First-principles data

At the HSE06 on r²SCAN geometries level, Se_As at the Ga core of the 90° Shockley partial dislocation in GaAs (space group F-43m, #216) (Burgers vector 1/6⟨112⟩, line along ⟨110⟩, glide plane (111), core structure: glide set, with the double-period reconstruction, one defect per 16.0 Å of line) (remark: not checked against measurements) shows a thermodynamically stable defect charge state at the core, midgap Fermi level of 1 e and a thermodynamically stable defect charge state in bulk, midgap Fermi level of 1 e. According to HSE06 on r²SCAN geometries, Sc substituting for Si at the 90° Si-core basal Shockley partial in SiC (space group P63mc, #186) (4H polytype, Burgers vector 1/3⟨1-100⟩, line along ⟨11-20⟩, glide plane (0001), core structure: glide set, with the single-period reconstruction, one defect per 12.3 Å of line) (remark: not checked against measurements) has a thermodynamically stable defect charge state at the core, midgap Fermi level of 0.00 e, a thermodynamically stable defect charge state in bulk, midgap Fermi level of -1 e, a charge transition level ε(+1/0) at the dislocation core, relative to the bulk VBM of 1.38 eV, a charge transition level ε(0/-1) at the dislocation core, relative to the bulk VBM of 1.64 eV and a 0/-1 charge-state transition energy in the bulk crystal, away from the dislocation, referenced to the bulk valence band edge of 0.38 eV.